Simulation summary

Task: estimate the r²SCAN result for Li on the Ga site (Li_Ga) in GaHfNi (P-62m) (on 1 of 9 sublattice sites).
Answer: density of states within about 0.4 eV of the Fermi energy 0.437 states/eV per atom

Task: estimate the PBEsol+DMFT result for Al3CoSn2Y3 (P-62m).
Answer: largest persistent d-electron local moment in the paramagnet 0.161 Bohr magnetons, largest instantaneous d-shell magnetic moment 1.417 Bohr magnetons and quasiparticle mass enhancement 1.112

Task: estimate the GGA-PBEsol result for Cs2O6PdTe (P-3m1).
Answer: CBM effective mass 4.33 m0

Task: estimate the GGA-PBEsol result for CdSn4Te5(100) (I4/m) (19.7 Å slab).
Answer: calculated bandgap energy 0.00 eV

Q: What does LDA+U+SOC give for a nanosheet of F2MnO6S2 (P-3) (1 monolayer)?
A: The IP is 7.57 eV.

Q: What does r2SCAN+rVV10 give for Li3Lu3S5Se (Cm) (remark: doubtful)?
A: The CBM effective mass is 0.43 m0.

Q: What does SevenNet-l3i5 (machine-learned potential) give for a neutral Al vacancy (site 1 of 3) in Al3B3P4As2 (Cm) (48-atom cell, from the pure elements)?
A: The defect formation energy is 0.72 eV.

Task: estimate the SevenNet-0 (machine-learned potential) result for Cu2LiS3SeTa (Cm).
Answer: polycrystalline shear wave velocity 1.610 km/s and Debye temperature derived from elastic moduli 185.2 K

Q: What does HSE give for Hf on the Sc site (Hf_Sc) in C2Sc3 (R-3c) (on 1 of 18 sublattice sites) (remark: doubtful: the cells may differ in a second way, such as a distortion that only some of them made, so their differences needn't come from the stated change)?
A: The energy of substitution is -0.36 eV.

Task: estimate the PET-MAD-S 1.6 (machine-learned potential) result for SrHfB2C2 (P-3m1).
Answer: formation energy -0.22 eV/atom

Q: What does PET-OMat-S (machine-learned potential) give for the (100) surface of La4CoTe2 (I4/mmm) (4.8 Å film)?
A: The surface formation energy is 0.45 J m-2.

Task: estimate the N12 result for Al2O5Sr2 (Ima2) (remark: doubtful: it includes the strain energy of another functional's geometry).
Answer: formation energy -2.89 eV/atom

Q: What does PET-OMat-S (machine-learned potential) give for a neutral vacancy on the Ti sublattice (V_Ti) in NTaTi3 (Pm-3m) (pure-element reservoirs, 40-atom supercell)?
A: The defect formation energy is 3.59 eV.

Task: estimate the HSE result for a neutral vacancy on the Ru sublattice (V_Ru) in Ir7Ru (Fm-3m) (32-atom supercell, Ir-rich conditions) (remark: doubtful: it includes the strain energy of another functional's geometry).
Answer: defect formation energy 1.60 eV

Q: What does vdW-DF3-opt2 give for Ca5Pt2 (P-1)?
A: The density of states within about 0.4 eV of the Fermi energy is 0.552 states/eV per atom.

Q: What does r2SCAN+D3(BJ) give for CNb10Si6 (P-31m)?
A: The density of states within about 0.4 eV of the Fermi energy is 0.441 states/eV per atom.

Task: estimate the GGA-PBEsol result for ordered Cd0.25Zn0.75Se0.5Te0.5(11-20) (P3m1) (8.4 Å slab).
Answer: electron affinity (EA) 3.75 eV

Task: estimate the SCAN+rVV10 result for a neutral O interstitial in Nb2W2S7Te (P3m1) (36-atom cell).
Answer: density of states within about 0.4 eV of the Fermi energy 0.356 states/eV per atom

Q: What does HSE give for BaSr2Zn(110) (P4mm) (8.5 Å slab) (remark: doubtful: it includes the strain energy of another functional's geometry)?
A: The surface formation energy is 0.40 J m-2.

Q: What does r2SCAN0 give for a neutral vacancy on the Mg sublattice (V_Mg) (site 3 of 3) in AlGaMg3N4 (Cc) (36-atom host supercell) (remark: doubtful)?
A: The net μ_spin per cell is 2 Bohr magnetons.

Q: What does MACE-MPA-0 (machine-learned potential) give for Ag3Mg4 (I4/mmm)?
A: The bulk elastic modulus is 51 GPa.

Q: What does PET-OMat-S (machine-learned potential) give for Pd5Te (C2/m)?
A: The bulk elastic modulus is 133 GPa.

Task: estimate the HSE result for Sn on the Ga site (Sn_Ga) in Al5Ga (P-6m2) (on 1 of 4 sublattice sites).
Answer: density of states within about 0.4 eV of the Fermi energy 0.354 states/eV per atom

Q: What does HSE give for AcCsSSe(11-20) (R3m) (8.9 Å slab)?
A: The surface formation energy is 0.50 J m-2.